DFT results

Crystal; Space group; Case; Functional; Remark; Result
Sn2GeSiO8; C2; +1.5% uniaxial strain along [100]; HSE06@PBE; -; computed band gap 4.4 eV
MoRu3; Pm-3m; -; PBE; -; "DOS near EF (about ±0.2 eV) 0.899 states/eV per atom; mean Fermi velocity ⟨vF⟩ 5.075 10⁵ m/s; arithmetic mean of the Voigt and Reuss shear moduli 160.5 GPa; modulus of elasticity (Hill average) 409.2 GPa; elastic stiffness c11 437.4 GPa; elastic stiffness c12 235.4 GPa"
LiBiV4O12; P-1; under an applied pressure of 10 GPa; r2SCAN; doubtful; electron effective mass m* 2.15 m_0
CaPbZrHfO6; I-4; same cell size and shape as SrPbZrHfO6; PBEsol; -; "average nearest-neighbor distance ⟨dNN⟩ 2.182 Å; mean distance d_avg of the 8 nearest atoms from the Ca site 2.668 Å"
NaGeVO4; Pnma; -; PBE+U; -; formation energy from the elements -2.3 eV/atom
ordered Ga0.8Al0.2P0.2As0.8; R3m; -; SevenNet-0+D3(BJ) (machine-learned potential); -; average volume per atom 22 Å3/atom
TiO2-II; Pbcn; -1.2% biaxial strain in the (010) plane; Buckingham (force field); -; "strain energy 3.375 meV/atom; mean in-plane normal stress in the tension-positive convention -4.545 GPa"
Ba3ZrSn2O9; P4/mmm; +1% uniaxial strain parallel to [001]; PBEsol; -; "a 4.153 Å; lattice parameter c 12.54 Å; crystal density 6.794 g/cc; average nearest-neighbor distance ⟨dNN⟩ 2.247 Å; shortest bond length from Sn to its first coordination sphere 2.075 Å; largest Sn–ligand distance in the first coordination shell 2.081 Å"